Simulation summary

With DFT-r2SCAN, we obtain for Cs2PtF6 in Fm-3m a zz component of the Cs electric-field-gradient tensor in its principal axis system of 0.00 ×10²¹ V/m², a zz component of the Pt electric-field-gradient tensor in its principal axis system of 0.00 ×10²¹ V/m², a zz component of the F electric-field-gradient tensor in its principal axis system of 20.9 ×10²¹ V/m² and a (Vxx − Vyy)/Vzz at the F site of 0.00.